Calculated properties

When an O atom (in C6O6W; bonded to C, and to Hf of the surface) of reacted W(CO)6 (turned into C6H2NO6W (with NH2 from the slab, on Hf)) on aminated m-HfO2(001) with 3.8 bridging NH2/nm² and 3.8 bridging OH/nm² (0.95 nm⁻² coverage) is calculated with HSE06 ΔSCF on r2SCAN+rVV10 geometries (remark: its lab check passed, but had no case like this; the surface is metastable, as it has a lower form; other products may be lower), the EB(O 1s) (adsorbate-free surface E_vac = 0, calibrated to one experimental line) is 537.54 eV and the O 1s binding energy shift relative to the substrate peak is 2.84 eV.
When a surface O atom (bonded to H and 3 Y; 0.2 Å above the adsorbate-free surface's top heavy atom) beside reacted EtSH (split into C2H5S (on Y) and H (on O)) on C-type (bixbyite) Y2O3(111) without adsorbates (0.52 nm⁻² coverage) is calculated with HSE06 ΔSCF on r2SCAN+rVV10 geometries (remark: its lab check passed, but had no case like this; other products may be lower), the EB(O 1s) (adsorbate-free surface E_vac = 0, calibrated to one experimental line) is 536.39 eV and the O 1s binding energy shift relative to the substrate peak is 2.64 eV.
We ran HSE06 ΔSCF on r2SCAN+rVV10 geometries on an O atom (bonded to N, and to Ga of the surface) of intact adsorbed N2O on clean GaN(10-10) (1.01 nm⁻² coverage) (remark: its lab check passed, but had no case like this) and found that its EB(O 1s) (adsorbate-free surface E_vac = 0, calibrated to one experimental line) is 536.36 eV.
We ran HSE06 ΔSCF on r2SCAN+rVV10 geometries on an O atom (bonded to 3 Si of the surface) of adsorbed atomic O on bare 4H-SiC(11-20) (0.93 nm⁻² coverage) (remark: a bond of the surface opens) and found that its EB(O 1s) (adsorbate-free surface E_vac = 0, calibrated to one experimental line) is 537.68 eV.
We ran PBEsol ΔSCF on r2SCAN+rVV10 geometries on an O atom (bonded to C; one of 3 alike) of intact adsorbed W(CO)6 on adsorbate-free Co (0001) facet (1.19 nm⁻² coverage) (remark: its lab check passed, but had no case like this; at best metastable, as a reacted form is lower; a charge-transfer final state, so the main line may lie higher) and found that its binding energy of the O 1s photoemission line (zero at the Fermi level, calibrated using one measured line) is 532.33 eV.
When an O atom (bonded to H and C; donating an H bond to O) of intact adsorbed acetylacetone (enol) on adsorbate-free Pd (111) facet (0.95 nm⁻² coverage) is calculated with PBEsol ΔSCF on r2SCAN+rVV10 geometries (remark: its lab check passed, but had no case like this), the binding energy of the O 1s photoemission line (zero at the Fermi level, calibrated using one measured line) is 532.13 eV.
We ran LAK ΔSCF on r2SCAN geometries on an O atom (bonded to 3 Hf at 2.03 to 2.29 Å; 3.3 Å from the defect's centre; 4.4 Å into the amorphous HfO2 from the electrode's outer plane) at interstitial O (1.8 Å into the amorphous HfO2 from the electrode's outer plane) in a stack of non-crystalline HfO2 confined between the (001) faces of two Ti3AlC electrodes (remark: atoms' shifts narrowly missed their lab check; one small model of the interface; the stack's own moments are left out; the oxide's binding energies are probably too high) and found that its O 1s CEBE (zero at EF, scale calibrated to one measured line) is 531.68 eV.
We ran PBEsol ΔSCF on r2SCAN+rVV10 geometries on a surface O atom (bonded to 2 Ti, and to Mo of the adsorbate; 0.9 Å below the adsorbate-free surface's top heavy atom) beside intact adsorbed MoF6 on hydroxylated anatase TiO2(001), with 4.7 terminal OH per nm² (coverage 0.78 per nm²) (remark: its lab check passed, but had no case like this; the real surface's full reconstruction is left out; at best metastable, as a reacted form is lower) and found that its EB(O 1s) (adsorbate-free surface E_vac = 0, calibrated to one experimental line) is 536.96 eV and its O 1s binding energy shift relative to the substrate peak is 1.27 eV.
When an O atom (bonded to C and In; accepting an H bond from O; one of 6 alike) of intact adsorbed In(acac)3 on hydroxylated alpha-phase Al2O3 (0001) with 15.3 × 10¹⁴ bridging OH groups per cm² (0.73 nm⁻² coverage) is calculated with PBEsol ΔSCF on r2SCAN+rVV10 geometries (remark: its lab check passed, but had no case like this), the EB(O 1s) (adsorbate-free surface E_vac = 0, calibrated to one experimental line) is 535.94 eV and the O 1s binding energy shift relative to the substrate peak is 1.60 eV.
We ran PBEsol ΔSCF on r2SCAN+rVV10 geometries on a surface O atom (bonded to H and Ta, and to Hf of the adsorbate; 1.9 Å below the adsorbate-free surface's top heavy atom) beside intact adsorbed HfCl4 on amorphous Ta2O5 with 4.7 OH per nm² (coverage 0.79 per nm²) (remark: its lab check passed, but had no case like this; one small patch, and a learned potential made the glass; the surface is metastable, as it has a lower form) and found that its EB(O 1s) (adsorbate-free surface E_vac = 0, calibrated to one experimental line) is 536.59 eV and its O 1s binding energy shift relative to the substrate peak is 1.25 eV.
We ran PBEsol ΔSCF on r2SCAN+rVV10 geometries on an O atom (bonded to C, and to Ti of the surface) of intact adsorbed COS on clean C54-TiSi2(001) slab (0.64 nm⁻² coverage) (remark: its lab check passed, but had no case like this; the thin slab distorts; the surface is metastable, as it has a lower form; partly dissociated, with a bond stretched by over 18%) and found that its binding energy of the O 1s photoemission line (zero at the Fermi level, calibrated using one measured line) is 531.01 eV.
When a surface O atom (bonded to H and Zn, and to Ga of the adsorbate; 0.6 Å above the adsorbate-free surface's top heavy atom) beside the adsorbed product of the step O-Ga(NMe2)2* + H2O → O-Ga(NMe2)(OH)* + HNMe2 (earlier: Ga(NMe2)3 monomer binds at O-H and loses NMe2 as HNMe2) on hydroxylated (0001) slab of wurtzite ZnO (bridging OH: 5.6 nm⁻²) (0.92 nm⁻² coverage) is calculated with HSE06 ΔSCF on r2SCAN+rVV10 geometries (remark: its lab check passed, but had no case like this; the slab has an unscreened polarization field; the slab's own field lowers the top's lines by roughly 0.2 eV against the substrate's; the product may have lower forms), the EB(O 1s) (adsorbate-free surface E_vac = 0, calibrated to one experimental line) is 535.09 eV and the O 1s binding energy shift relative to the substrate peak is 1.98 eV.
When an O atom (bonded to C and Al, and to Si of the surface) of intact adsorbed AlMe2(OiPr) on pristine β-Si3N4(0001) (0.67 nm⁻² coverage) is calculated with PBEsol ΔSCF on r2SCAN+rVV10 geometries (remark: its lab check passed, but had no case like this; the surface is metastable, as it has a lower form; at best metastable, as a reacted form is lower), the EB(O 1s) (adsorbate-free surface E_vac = 0, calibrated to one experimental line) is 539.20 eV.
We ran r2SCAN ΔSCF on an O atom (bonded to 4 Hf at 2.12 to 2.29 Å; 4.0 Å from the defect's centre; 4.1 Å into the monoclinic HfO2(010) from the electrode's outer plane) at N on O's site (1.5 Å outside the electrode's outer plane) in a stack of W(110)-electrode/monoclinic HfO2(010)/W(110)-electrode structure (remark: atoms' shifts narrowly missed their lab check; one small model of the interface; atoms move off their sites; the oxide's binding energies are probably too high) and found that its O 1s CEBE (zero at EF, scale calibrated to one measured line) is 531.43 eV.
When a surface O atom (bonded to 2 Zr, and to Si of the adsorbate; 0.2 Å above the adsorbate-free surface's top heavy atom) beside reacted SiH3Cl (split into SiH3 (on O) and Cl (on Zr)) on pristine monoclinic ZrO2(-111) (0.75 nm⁻² coverage) is calculated with PBEsol ΔSCF on r2SCAN+rVV10 geometries (remark: its lab check passed, but had no case like this; other products may be lower), the EB(O 1s) (adsorbate-free surface E_vac = 0, calibrated to one experimental line) is 536.29 eV and the O 1s binding energy shift relative to the substrate peak is 0.95 eV.
We ran RPBE ΔSCF on r2SCAN+rVV10 geometries on an O atom (bonded to H and O, and to Cu of the surface) of intact adsorbed HO2 on bare Cu(111) (coverage 1.14 per nm²) (remark: at best metastable, as a reacted form is lower) and found that its binding energy of the O 1s photoemission line (zero at the Fermi level, calibrated using one measured line) is 531.89 eV.
We ran PBEsol ΔSCF on r2SCAN+rVV10 geometries on a surface O atom (bonded to H and Si, and to Hf of the adsorbate; level with the adsorbate-free surface's top heavy atom) beside the adsorbed product of the step O-Hf(NEtMe)3* + AcOH → O-Hf(NEtMe)2(OAc)* + HNEtMe (earlier: Hf(NEtMe)4 binds at O-H and loses NEtMe as HNEtMe) on low-cristobalite SiO2 (101) facet terminated by single silanols at 4.9/nm² (0.61 nm⁻² coverage) (remark: its lab check passed, but had no case like this; the product may have lower forms) and found that its EB(O 1s) (adsorbate-free surface E_vac = 0, calibrated to one experimental line) is 538.73 eV and its O 1s binding energy shift relative to the substrate peak is 0.78 eV.
We ran PBEsol ΔSCF on r2SCAN+rVV10 geometries on a surface O atom (bonded to Ga and 2 Zn; 2.8 Å below the adsorbate-free surface's top heavy atom) beside intact adsorbed (3-dimethylaminopropyl)dimethylindium on InGaZnO4 (amorphous, 6.9 surface OH per nm²) (0.86 nm⁻² coverage) (remark: its lab check passed, but had no case like this; one small patch, and a learned potential made the glass; the surface is metastable, as it has a lower form; partly dissociated, with a bond stretched by over 18%; a bond of the surface opens) and found that its EB(O 1s) (adsorbate-free surface E_vac = 0, calibrated to one experimental line) is 534.97 eV and its O 1s binding energy shift relative to the substrate peak is 0.32 eV.
When an O atom (in C3H7O; bonded to C, and to Ti of the surface) of the adsorbed product of the step Ti(OiPr)4 → Ti(OiPr)3* + OiPr* on bare TiN(100) (coverage 0.86 per nm²) is calculated with r2SCAN ΔSCF on r2SCAN+rVV10 geometries (remark: its lab check passed, but had no case like this; not fully relaxed in its magnetic state; the product may have lower forms; the hole is probably overscreened in this small cell), the binding energy of the O 1s photoemission line (zero at the Fermi level, calibrated using one measured line) is 531.32 eV.
We ran HSE06 ΔSCF on r2SCAN+rVV10 geometries on an O atom (in OH; bonded to H, and to Si of the surface) of reacted H2O2 (split into OH (on Ge and Si) and OH (on Si)) on bare Si0.5Ge0.5(100) in the p(2×2) buckled-dimer reconstruction (0.82 nm⁻² coverage) (remark: one random arrangement of the alloy; other products may be lower) and found that its EB(O 1s) (adsorbate-free surface E_vac = 0, calibrated to one experimental line) is 537.05 eV.
We ran r2SCAN ΔSCF on an O atom (bonded to 1 Ti at 1.85 Å and 2 Al at 1.98 to 2.00 Å; bonded to the added Ti; 3.9 Å into the amorphous Al2O3 from the electrode's outer plane) at Ti on Al's site (2.2 Å into the amorphous Al2O3 from the electrode's outer plane) in a stack of TiN(001)/a-Al2O3/TiN(001) MIM structure with 5.2 added oxygen atoms per nm² (remark: atoms' shifts narrowly missed their lab check; one small model of the interface; the stack has a lower, rebuilt form; the oxide's binding energies are probably too high) and found that its O 1s CEBE (zero at EF, scale calibrated to one measured line) is 530.24 eV.
When a surface O atom (bonded to H and Sn, and to Ga of the adsorbate; level with the adsorbate-free surface's top heavy atom; one of 2 alike) beside the adsorbed product of the step O-H* + O-GaMe2* → (O)2GaMe* + CH4 (earlier: GaMe3 binds at O-H and loses Me as CH4) on hydroxylated rutile SnO2(110) with surface densities of 4.7 terminal and 4.7 bridging OH per nm² (0.78 nm⁻² coverage) is calculated with HSE06 ΔSCF on r2SCAN+rVV10 geometries (remark: its lab check passed, but had no case like this; the product may have lower forms), the EB(O 1s) (adsorbate-free surface E_vac = 0, calibrated to one experimental line) is 537.39 eV and the O 1s binding energy shift relative to the substrate peak is 1.36 eV.
We ran r2SCAN ΔSCF on r2SCAN+rVV10 geometries on a surface O atom (bonded to Si, and to Hf of the adsorbate; 0.2 Å above the adsorbate-free surface's top heavy atom) beside reacted Hf(NEt2)4 (turned into C16H41HfN4 (with H from the slab, on O)) on Si(100)-2×1 surface saturated with H–Si–Si–OH dimers, all oriented the same way within a row (0.42 nm⁻² coverage) (remark: its lab check passed, but had no case like this; the surface is metastable, as it has a lower form; other products may be lower) and found that its EB(O 1s) (adsorbate-free surface E_vac = 0, calibrated to one experimental line) is 534.59 eV.
When a surface O atom (bonded to H and 2 La, and to Al of the adsorbate; 0.2 Å above the adsorbate-free surface's top heavy atom) beside the adsorbed product of the step O-AlCl2* + H2O → O-AlCl(OH)* + HCl (earlier: AlCl3 monomer binds at O-H and loses Cl as HCl) on hydroxylated (0001) slab of hexagonal La2O3 (OH coverage: 10.0 nm⁻²) (0.83 nm⁻² coverage) is calculated with PBEsol ΔSCF on r2SCAN+rVV10 geometries (remark: its lab check passed, but had no case like this; one of several forms of this termination; the surface is metastable, as it has a lower form; the product may have lower forms; a little less sure, as it converged slowly), the EB(O 1s) (adsorbate-free surface E_vac = 0, calibrated to one experimental line) is 535.71 eV.
When a surface O atom (bonded to 2 Ga, and to B of the adsorbate; 0.2 Å above the adsorbate-free surface's top heavy atom) beside reacted BCl3 (split into BCl2 (on Ga and O) and Cl (on Ga)) on pristine β-Ga2O3(010) (0.73 nm⁻² coverage) is calculated with HSE06 ΔSCF on r2SCAN+rVV10 geometries (remark: its lab check passed, but had no case like this; the surface is metastable, as it has a lower form; other products may be lower), the EB(O 1s) (adsorbate-free surface E_vac = 0, calibrated to one experimental line) is 538.28 eV and the O 1s binding energy shift relative to the substrate peak is 1.99 eV.
When an added O atom (bonded to 6 Ti at 2.13 to 2.25 Å; 1.2 Å into the electrode from the electrode's outer plane that the polarization points towards) at O on N's site (1.2 Å into the electrode from the electrode's outer plane that the polarization points towards) in a stack of o-Hf0.5Zr0.5O2 layer with a TiN(111) electrode on each side is calculated with LAK ΔSCF on r2SCAN geometries (remark: atoms' shifts narrowly missed their lab check; one small model of the interface; the stack's own moments are left out), the O 1s CEBE (zero at EF, scale calibrated to one measured line) is 531.76 eV.
We ran PBEsol ΔSCF on r2SCAN+rVV10 geometries on an O atom (bonded to H and C, and to Ir of the surface) of intact adsorbed tBuOH on adsorbate-free Ir (111) facet (0.98 nm⁻² coverage) (remark: its lab check passed, but had no case like this) and found that its binding energy of the O 1s photoemission line (zero at the Fermi level, calibrated using one measured line) is 532.41 eV.
We ran HSE06 ΔSCF on r2SCAN+rVV10 geometries on an O atom (in C2H3O2; bonded to C, and to In of the surface; one of 2 alike) of the adsorbed product of the step OH* + AcOH → OAc* + H2O on hydroxylated bixbyite In2O3(111) surface with 3.4 bridging OH groups per nm² (0.56 nm⁻² coverage) (remark: the product may have lower forms) and found that its EB(O 1s) (adsorbate-free surface E_vac = 0, calibrated to one experimental line) is 536.10 eV and its O 1s binding energy shift relative to the substrate peak is 2.27 eV.
We ran PBEsol ΔSCF on r2SCAN+rVV10 geometries on an O atom (bonded to C and Si, and to 2 W of the surface) of intact adsorbed Si(OEt)4 on bare W(110) (coverage 0.88 per nm²) (remark: its lab check passed, but had no case like this; partly dissociated, with a bond stretched by over 18%; at best metastable, as a reacted form is lower) and found that its binding energy of the O 1s photoemission line (zero at the Fermi level, calibrated using one measured line) is 532.37 eV.
When an O atom (in ClMoO2; bonded to Mo, and to Mo of the surface) of the adsorbed product of the step MoO2Cl2 → MoO2Cl* + Cl* on Mo(110) surface with a 1/2 ML (2×1) oxygen overlayer in threefold sites (0.89 nm⁻² coverage) is calculated with RPBE ΔSCF on r2SCAN+rVV10 geometries (remark: its lab check passed, but had no case like this; the product may have lower forms), the binding energy of the O 1s photoemission line (zero at the Fermi level, calibrated using one measured line) is 530.16 eV.